WMoTa2S8 (Pmm2, No. 25) by r2SCAN+rVV10 => density of states within about 0.4 eV of the Fermi level 0.413 states/eV per atom
GaAl3Fe2 (Fd-3m, No. 227), cell parameters taken from Fe2Al3Si by BEEF-vdW => density of states within about 0.4 eV of the Fermi level 0.679 states/eV per atom